Calculated properties

- clean Cu(111), reaction [C8H17O3P]H* + Hf(NMe2)4 → [C8H17O3P]Hf(NMe2)3* + HNMe2 (Hf(NMe2)4 = tetrakis(dimethylamido)hafnium) at a full inhibitor layer of octylphosphonic acid (bound by OctPO3H2 → PC8H18O3* + ½ H2; 5.4 per nm²), in-plane cell area 1.48 nm²: r2SCAN+rVV10 (remark: not checked against measurements; from a constrained structure, not a true saddle) TS energy relative to separated reactants 8.80 eV, activation barrier relative to the adsorbed state 9.35 eV
- amorphous HfO2 with 6.7 OH per nm², reaction O-H* + Y(MeCp)3 → O-Y(MeCp)2* + MeCpH (Y(MeCp)3 = tris(methylcyclopentadienyl)yttrium) at a full inhibitor layer of (dimethylamino)trimethylsilane (bound by SiMe3(NMe2) + H* → SiC3H9* + C2H7N; 2.5 per nm²), 1.19 nm² cell: ωB97M-V//r2SCAN+rVV10 (remark: not checked against measurements; a surface atom is drawn up, over an unknown barrier; an unconfirmed saddle; one patch of a glass that a learned potential made) TS energy relative to separated reactants 1.62 eV, activation barrier relative to the adsorbed state 2.70 eV, change in transition-state energy on inhibition, inhibited minus uninhibited, most favourable site on each surface 2.37 eV
- pristine (100) surface of TiN, reaction Mo(cht)(CO)3 → C10H7MoO3* + H* (by C-H scission, on the surface's metal atoms; Mo(cht)(CO)3 = tricarbonyl(cycloheptatriene)molybdenum) at a full inhibitor layer of pyridine (bound by pyridine → C5H4N* + ½ H2; 4.5 per nm²), in-plane cell area 1.78 nm²: r2SCAN+rVV10 (remark: not checked against measurements; a higher saddle may lie on the way) TS energy relative to separated reactants 2.51 eV, change in transition-state energy on inhibition, inhibited minus uninhibited, most favourable site on each surface 3.23 eV
- amorphous SiO$_2$ surface bearing 4.1 OH groups per nm², reaction [C6H5O3P]H* + HfCl4 → [C6H5O3P]HfCl3* + HCl at a full inhibitor layer of phenylphosphonic acid (bound by PhPO3H2 + OH* → PC6H6O3* + H2O; 3.4 per nm²), less one molecule per cell,, in-plane cell area 1.45 nm²: optB88-vdW//r2SCAN+rVV10 (remark: not checked against measurements; from a constrained structure, not a true saddle; one patch of a glass that a learned potential made; the constraint may raise the top; the products lie above the transition state; the slab has a lower form) TS energy relative to separated reactants -1.63 eV
- clean Ru(0001), reaction [C12H28NSi]* + HfCl4 → Cl* + [C12H28NSi]HfCl3* at a full inhibitor layer of (dimethylamino)dimethyl(octyl)silane (bound by SiMe2(nOct)(NMe2) → SiC12H28N* + ½ H2; 1.9 per nm²), less one molecule per cell,, in-plane cell area 1.57 nm²: optB88-vdW//r2SCAN+rVV10 (remark: not checked against measurements; from a constrained structure, not a true saddle; the reference layer relaxed to a lower form) TS energy relative to separated reactants 0.55 eV, activation barrier relative to the adsorbed state 1.16 eV
- bare W(110), reaction HfCp2Me2 → Hf(C5H5)2Me* + Me* (HfCp2Me2 = bis(cyclopentadienyl)dimethylhafnium) at a full inhibitor layer of butanethiol (bound by BuSH → C4H9S* + ½ H2; 6.1 per nm²), less one molecule per cell,, 1.48 nm² cell: rev-vdW-DF2//r2SCAN+rVV10 (remark: not checked against measurements; from a constrained structure, not a true saddle; the reference layer relaxed to a lower form) TS energy relative to separated reactants 4.15 eV, activation barrier relative to the adsorbed state 4.67 eV
- amorphous Al$_2$O$_3$ surface bearing 7.2 OH groups per nm², reaction O-H* + MoO2Cl2 → O-MoO2Cl* + HCl at a full inhibitor layer of octylphosphonic acid (bound by OctPO3H2 → OctPO3H2*; 4.5 per nm²), less one molecule per cell,, in-plane cell area 1.11 nm²: rev-vdW-DF2//r2SCAN+rVV10 (remark: not checked against measurements; from a constrained structure, not a true saddle; one patch of a glass that a learned potential made; the reference layer relaxed to a lower form; the slab has a lower form; the top may be a constrained point on the way into the layer) TS energy relative to separated reactants 0.50 eV